Simulation summary

We ran r²SCAN on ErNiGa₅ (No. 123) (in the ScNiGa₅ lattice) and found that its net moment is 0.4 μB per atom.
We ran SevenNet-0+D3(BJ) (machine-learned potential) on C₁₀H₇I₂NO₃S (No. 2) (remark: doubtful: it relaxed to a cell whose proportions differ from the given one's by over 8%) and found that its volume is 13 Å³ per atom.
When CaIn₂BaCl₆ (No. 146) is calculated with MS2, the mean electron mass is 0.91 electron masses.
When CsCrS₂ (No. 71) (magnetic ordering: ferromagnetic) is calculated with r²SCAN, the volume is 31 Å³ per atom.
When Na2TeF6 (P-31m) (P-31m order with 33% unlike pairs) is calculated with r²SCAN, the theoretical band gap is 2.4 eV.
When Ga₃Al₂N₄As (No. 8) is calculated with GAM, the density of states within about 0.2 eV of the Fermi level is 0.040 states/eV per atom.
We ran GGA-PBEsol on LiAgVF₆ (No. 149) and found that its net moment is 0.1 μB per atom.
When HfSi₃C₄ (No. 215) (50% unlike-species pairs, Imm2 ordering) is calculated with GGA-PBEsol, the mean electronic relative permittivity is 10.12, the onset of strong absorption (10 per μm) is 2.653 eV, the reflectance at 589 nm is 33.91 %, the refractive index at 589 nm is 3.789, the extinction coefficient at 589 nm is 0.013 and the refractive index at 193 nm is 2.259.
When Ag5Zn4Al (P4/mmm) is calculated with r2SCAN+SOC, the density of states within about 0.2 eV of the Fermi level is 0.224 states/eV per atom.
We ran HSEsol on La₂InO₂ (No. 139) (+1.6% biaxial strain parallel to (001), zero out-of-plane strain) and found that its density of states within about 0.2 eV of the Fermi level is 0.595 states/eV per atom, its energy relative to the unstrained cell is 5.479 meV/atom and its mean in-plane stress, positive in tension is 2.212 GPa.
We ran r²SCAN on Ga₄AlP₂As₃ (No. 44) (+2.4% biaxial strain parallel to (010), zero out-of-plane strain) and found that its theoretical smallest direct gap is 1.159 eV.
When CoCuAl₂ (No. 67) is calculated with LDA (remark: doubtful: it includes the strain energy of another functional's geometry), the energy of formation is -0.4 eV per atom.
We ran PET-MAD-S 1.6 (machine-learned potential) on MoGaO₂ (No. 166) and found that its elastic constant C44 is 138.7 GPa, its Poisson's ratio (Hill average) is 0.217, its longitudinal speed of sound in a polycrystal is 6.511 km/s, its transverse speed of sound in a polycrystal is 3.916 km/s and its elastic Debye temperature is 576.5 K.
When Hf2GaC (R3m) (at 4 GPa) is calculated with HSE06, the volume is 16 Å³ per atom.
When BaVAs₂O₈ (No. 12) (biaxial ε∥ = -0.5%, (001) plane) is calculated with GGA-PBEsol, the net moment is 0.1 μB per atom.
When ilmenite NiTiO₃ (-2% strain applied along the [0001] axis) is calculated with r²SCAN, the largest spin moment on one atom is 1.638 μB, the energy relative to the unstrained cell is 3.063 meV/atom and the uniaxial stress, positive in tension is -4.591 GPa. Experimentally, unstrained NiTiO3 (R-3) has an ordered moment of 2.3 μB (for Ni, neutron diffraction).